DFT results

According to PBEsol (partly with r2SCAN force constants) + T-matrix and Boltzmann transport, Al on Si's site in 3C-SiC (space group F-43m) (charge -1, no free-carrier scattering) (remark: the same calculation in r2SCAN missed its lab check on dopants that give free carriers; the defect's scattering is probably a little low) has a lattice thermal conductivity at 300 K for a defect concentration of 1 × 10¹⁷ cm⁻³ of 483 W/m·K, a lattice thermal conductivity at 300 K for a defect concentration of 1 × 10¹⁸ cm⁻³ of 482 W/m·K, a phonon thermal conductivity at 300 K and a defect density of 1 × 10¹⁹ cm⁻³ of 473 W/m·K, a κL at 300 K with 1 × 10²⁰ defects/cm³ of 416 W/m·K and a phononic thermal conductivity at 300 K with 1 × 10²¹ defects per cubic centimetre of 270 W/m·K.
According to HSE06 (partly with r2SCAN force constants) + T-matrix and Boltzmann transport, F(i) in bromellite (BeO) (defects of charge -1 at 1×10²⁰ cm⁻³, no scattering by free electrons or holes, mean over crystal directions) (remark: the same calculation in r2SCAN missed its lab check on dopants that give free carriers; the defect's scattering is probably a little low) has a lattice thermal conductivity at 300 K with a boundary scattering length of 20 nm of 38.7 W/m·K, a lattice thermal conductivity at 300 K with a boundary scattering length of 100 nm of 73.9 W/m·K and a lattice thermal conductivity at 300 K with a boundary scattering length of 1000 nm of 114 W/m·K.